Calculations on stannite Cu2ZnSiTe4 (space group I-42m) with r2SCAN+rVV10 and r2SCAN (remark: signs depend on the cell's orientation) yield a piezoelectric matrix element e14 (stress-charge form) of 0.06 C/m² and a piezoelectric matrix element e36 (stress-charge form) of 0.10 C/m².
With r2SCAN+rVV10, we obtain for monoclinic Bi2AsS2 (space group C2/m) (300 K) an intragrain lattice thermal conductivity along a for a grain size of 100 nm of 0.83 W/m·K, an intragranular κ_lat along the b axis (grain size 100 nm) of 2.6 W/m·K and an intragrain lattice thermal conductivity along c for a grain size of 100 nm of 0.85 W/m·K.
With r2SCAN, we obtain for orthorhombic calcium borohydride borate (space group Cmc21) a Ca RMS displacement per axis at 0 K of 0.055 Å, a H RMS displacement per axis at 0 K of 0.155 Å, a B RMS displacement per axis at 0 K of 0.072 Å and an O RMS displacement per axis at 0 K of 0.060 Å.
With r2SCAN+U, we obtain for CaMnTeO6 (space group P312) (at 600 K) a phonon thermal conductivity (κph) of 6.2 W/m·K, a κL (isotopically pure) of 6.3 W/m·K, a lattice thermal conductivity at a grain size of 100 nm of 4.8 W/m·K, a lattice thermal diffusivity αL of 2.0 mm²/s, a heat capacity at constant volume (Cv) of 3.04 MJ/(m³ K) and a heat-capacity-weighted anharmonic linewidth (% of frequency) of 1.8.
With r2SCAN, we obtain for monoclinic Sr2YAg5S6 (space group C2/m) an Ag RMS displacement per axis at 298 K of 0.160 Å, a Sr RMS displacement per axis at 298 K of 0.107 Å, an Y RMS displacement per axis at 298 K of 0.092 Å and a S RMS displacement per axis at 298 K of 0.107 Å.
Calculations on Ag2TeS3 (space group Cc) with r2SCAN (remark: signs depend on the cell's orientation) yield a piezoelectric matrix element e11 (stress-charge form) of -0.28 C/m², a piezoelectric matrix element e12 (stress-charge form) of 0.13 C/m², a piezoelectric matrix element e13 (stress-charge form) of -0.12 C/m², a piezoelectric matrix element e15 (stress-charge form) of 0.30 C/m², a piezoelectric matrix element e24 (stress-charge form) of 0.19 C/m² and a piezoelectric matrix element e26 (stress-charge form) of 0.10 C/m².
Calculations on monoclinic silicon ditelluride (space group P21/c) (600 K) with r2SCAN+rVV10 yield a κph ∥ a of 0.33 W/m·K, a κ_lat (b axis) of 0.80 W/m·K and a κ_lat (c axis) of 0.99 W/m·K.
With r2SCAN+U+rVV10, we obtain for trigonal MnSn2I6 (space group P-31m) a vibrational free energy F_vib at T = 50 K of 12 meV/atom, a vibrational free energy F_vib at T = 100 K of 1 meV/atom, a vibrational free energy F_vib at T = 200 K of -35 meV/atom, a vibrational free energy F_vib at T = 298 K of -84 meV/atom, a vibrational free energy F_vib at T = 600 K of -279 meV/atom and a vibrational free energy F_vib at T = 1000 K of -597 meV/atom.